When tetragonal Ba₃HfTi₂O₉ (space group P4/mmm) (shear strain of +4.5% between the [100] and [001] directions) is calculated with PBEsol, the ΔE vs. the undeformed cell is 9.550 meV/atom and the shear stress component is 5.146 GPa.